crystal	symmetry	case	method	remark	result
amorphous GaZnO_x (Ga/Zn = 1/2)	-	O atom (bonded to 4 Zn; 3.15 Å from the defect) at an O vacancy holding two H (charge +2; as one H on metal and a hydroxyl; the missing O was bonded to 2 Ga and 1 Zn; nearest metals Ga at 1.8 Å, Ga at 1.9 Å, Zn at 2.3 Å, Zn at 2.7 Å and Zn at 3.6 Å)	HSE06 on r2SCAN geometries	such values missed their lab check; a learned potential made the glass	¹⁷O NMR quadrupolar coupling parameter C_Q -1.92 MHz
amorphous InGaZnO4	-	O atom (bonded to 2 In and 2 Zn; 3.80 Å from the defect) at an O vacancy holding one H (charge -1; as H on metal; the missing O was bonded to 3 In and 1 Zn; nearest metals Zn at 1.6 Å, In at 2.0 Å, In at 2.3 Å, In at 2.5 Å and Ga at 3.6 Å)	r2SCAN	such values missed their lab check; a learned potential made the glass; metals trap two of the electrons, and in HSE06 such forms are almost never as stable as charge +1	¹⁷O NMR quadrupolar coupling parameter C_Q -1.37 MHz; electric field gradient asymmetry parameter 0.60
N2H4 adsorbed on Ru(0001) precovered with 9.8 O per nm²	-	1.02 nm² cell	rev-vdW-DF2	this method missed its lab check on clean surfaces	E_ads (negative if bound) -1.99 eV; change in adsorbate binding energy from the clean surface (positive = weakened, negative = strengthened) -0.26 eV
isolated Ru adatom on Mo(110) whose top layer contains Pt at a fraction of 1/4	-	-	r2SCAN+rVV10	not checked against measurements; the added element's arrangement is assumed	Ea for hopping along the fast-diffusion direction 0.988 eV; exchange diffusion barrier with a surface atom 0.970 eV
TiN	-	F incorporated on the N sublattice (FN)	r2SCAN	not checked against measurements	isotropic elastic dipole (positive for lattice expansion) 8.1 eV
Si(100)-2×1:H, with a single H on every dimer atom	-	Si2H6 adsorbed, simulation cell cross-section 1.18 nm²	r2SCAN+rVV10	-	d_min(Si_molecule–H_surface) 2.81 Å
ZrO2:(Nb,N) in the polar Pca2₁ phase, 12.5% cation-site Nb and 6.25% anion-site N	-	mechanically free, single SQS configuration Zr28Nb4O60N4, uniform polarization flip, spacer layers turn polar and polar layers turn into spacers	PBEsol	not checked against measurements	barrier height for polarization switching 63.6 meV per formula unit; total energy change on polarization reversal with the dopant configuration frozen 34.8 meV per formula unit; half the switched polarization along c 57.4 μC cm⁻²
bare W(110) versus amorphous SiO2 with 4.1 OH per nm²	-	initial uptake of tetrakis(dimethylamido)zirconium after the inhibitor acetylacetone (enol) (100 Pa; a full layer wherever it stays), precursor at 10 Pa	transition-state theory on rev-vdW-DF2//r2SCAN+rVV10 (no better than guessing on published processes)	this method missed its lab check on sticking probabilities; first steps on ideal surfaces, not a film's selectivity; one patch of a glass that a learned potential made; the slab has a lower form; this approach missed its lab check on selectivity; uptake on SiO2 may be too high; uptake on W(110) may be too high	log10 of the ratio of the uptake rate on W(110) to that on SiO2 at 150 °C -26.1; log10 of the ratio of the uptake rate on W(110) to that on SiO2 at 250 °C -23.2; log10 of the ratio of the uptake rate on W(110) to that on SiO2 at 350 °C -21.2
SiBCN (amorphous, 8 at% H, model formula Si28B24N54C8H10)	-	reaction B-N + NH3 → B-NH2 + H-N of one molecule with one B-N bond, at one 1.44 Å bond picked as typical, with the attacked B bonded to 2 N and 1 C, and the leaving N to 2 B and 1 Si at angles of 98° and 129° to the bond, at the transition state	r2SCAN+rVV10	the glass is a bond-switching model; the attacked bond doesn't fully break	ν_imag (rest of the glass frozen) 1565 cm⁻¹; leaving-group distance d(B–N_lg) at the attacked B 1.62 Å; d(B–N) between the attacked atom and the N from the molecule 1.53 Å; interatomic distance between the reacting molecule's N and the migrating H 1.34 Å; d(N_leaving–H_transferred) 1.31 Å
dissociation of SiCl3 into SiCl2 and Cl in the gas phase	-	-	B2GP-PLYP-D3(BJ)//ωB97X-D3(BJ)	not checked against measurements	BDE at 0 K 2.84 eV
gas-phase DEA reaction WHF5 + e⁻ → WF5⁻ + H	-	-	r2SCAN-D4//ωB97X-D3(BJ)	not checked against measurements	thermodynamic energy threshold E_thr at 0 K 0.11 eV
gas-phase reaction Sb(OMe)3 + NH3 → Sb(NH2)(OMe)2 + MeOH	-	-	CCSD(T)//PBE0-D3(BJ)	not checked against measurements; the barrier from the reactants' complex may be much higher	ΔH‡ (298 K), one step, relative to separated reactants 54.6 kJ/mol
Ce-doped monoclinic Hf0.5Zr0.5O2 (P21/c) with 12.5% of cation sites substituted	-	fully relaxed, single Hf14Zr14Ce4O64 SQS	r2SCAN	not checked against measurements	ΔE relative to the polar Pca2_1 phase -28.4 meV per formula unit
HfO2	Pca21	Ta on Hf's site, net spin 1 μB at charge 0 and 2 μB at charge -1	DD-r2SCAN	such barriers missed their lab check, and real ones can be far lower	classical electron capture barrier at charge 0 from the configuration coordinate diagram 0.09 eV; ΔEb for e⁻ capture (Marcus), initial charge state 0 0.06 eV
the reaction SiHCH3* → CH3* + SiH* on Si-terminated PtSi(011) (axes b < a < c)	-	-	harmonic transition-state theory on rev-vdW-DF2	this method missed its lab check on barriers; a stray imaginary mode, so a lower structure may lie near	log10 k_fwd (s⁻¹) at 200 °C 2.3; log10 k_fwd (s⁻¹) at 300 °C 4.1; log10 k_fwd (s⁻¹) at 400 °C 5.4; log10 of the site-normalized backward rate constant in s⁻¹ at unit coverages, 300 °C 0.0
clean TiO2 anatase (101)	-	ordered monolayer of the thiol C12H10S (R-SH → RS* + H*, R = biphenyl-4-yl, H* on a surface anion), coverage 2.58 molecules nm⁻², 1 per surface cell	r2SCAN+rVV10 on rev-vdW-DF2 geometries	this kind of calculation missed its lab check; such changes were mostly too negative	WF shift vs. uncoated substrate (flat-band vacuum-level step) -0.34 eV
capture of a free electron by vapor-phase GaCl2(NH2) with dissociation to GaCl2⁻ + NH2	-	-	PBE0-D3(BJ)//ωB97X-D3(BJ)	not checked against measurements	thermodynamic energy threshold E_thr at 0 K 0.57 eV
CO–ScSi(010) adsorption system (scandium/silicon surface termination, Miller indices in the c < a < b setting)	-	-	RPBE//rev-vdW-DF2	the same calculation in rev-vdW-DF2 missed its lab check; the program warned about an electronic state	E_ads (negative if bound) -1.16 eV; formation energy E_f with respect to gaseous CH4, H2O and H2 1.56 eV
gaseous NFCl	-	name: chlorofluoronitrogen	ωB97M-V//ωB97X-D3(BJ)	not checked against measurements; a ground state's spin is unsure; spin-contaminated	anion VDE (anion is a weakly bound complex of fragments) 3.60 eV
α-cristobalite SiO2(101) with a single-silanol density of 4.9 × 10^14 cm⁻²	-	etch step (*O)3Si(OH) + FNO(g) → (*O)3SiF + OH(NO)(g) (FNO replacing OH), 1.63 nm^2 surface supercell	r2SCAN+rVV10	-	equilibrium length of the newly formed Si-F bond in the optimized product structure 1.57 Å
parallel bilayer of SnS2 on GaS with its upper layer shifted 5/12 of the cell's long diagonal from AbbA AbC stacking	-	sites lettered from the bottom, anions in capitals, strained to a common lattice, AbbA BcA is at 1/3	r2SCAN+rVV10	not checked against measurements	total-energy difference E_tot − E_tot(AbbA BcA) 8.05 meV per unit cell; interlayer separation measured between the facing planes of atoms 3.208 Å; Δφ (electrostatic potential in vacuum, above minus below) -24.5 mV
gaseous SeH(OiPr)⁻	-	doublet, anion of: hydrido(isopropoxo)selenium	ωB97X-D3(BJ)	-	ZPE 2.792 eV
H3O⁺-assisted cleavage of the Si–N bond of SiF3-NHSiH3 (a Si3N4 model cluster) by H3PO4 in water	-	3 extra explicit H2O, [preassociated etchant] = 1 M, associative mechanism	PBE0-D3(BJ)/SMD//B3LYP-D4	this method missed its lab check	relative Gibbs energy of the pre-reactive complex (25 °C, separated reactants as zero) 29.9 kJ/mol; relative free energy ΔG of the adduct IM1 at 25 °C (separated reactants taken as zero) 16.7 kJ/mol; Gibbs energy ΔG of transition state 2 (transfer of hydrogen) relative to the infinitely separated reactants at 25 °C 26.7 kJ/mol; second-intermediate free energy referenced to the free reactants (adduct, 25 °C) -13.9 kJ/mol; relative Gibbs energy of TS3 at 25 °C (Si-O bond formation and H transfer, separated reactants = 0) 0.7 kJ/mol; Int3 adduct free energy vs. free reactants (25 °C) -33.2 kJ/mol
β-Ga2O3	C2/m	Si on Ga's site, tetrahedral Ga site, charge +1, no free-carrier scattering, 1e20 defects/cm³	PBEsol (partly with r2SCAN force constants) + T-matrix and Boltzmann transport	the same calculation in r2SCAN missed its lab check on dopants that give free carriers; the defect's scattering is probably a little low; the longest shear waves are probably too slow	average inverse phonon lifetime due to defects at 1 THz 0.17 ns⁻¹